First-principles data

1. Cr$_5$B$_3$ (space group I4/mcm), uniaxial strain ε = -3.6% along [001]: GGA-PBEsol average DOS within approximately ±0.4 eV of the Fermi level 0.750 states/eV per atom